Calculations on a pair made of interstitial H and a substitutional B impurity at the Si site in low quartz (silica) (charge +1, spin 1/2, about C1 symmetry, nucleus: O with 1 B at 1.48 Å and 1 Si at 1.71 Å, with the most spin) with DD-PBE0 on HSE06 geometries (remark: HSE06, which gave the structure, may spread the hole too far) yield an isotropic hyperfine parameter a for ¹⁷O of -64.0 MHz, a ¹⁷O anisotropic hfi parameter (A∥ − a)/2 of -115 MHz, a ¹⁷O nuclear quadrupole coupling e²Qq/h of 11.1 MHz and a Voronoi atomic spin population ρ of 0.718 electrons.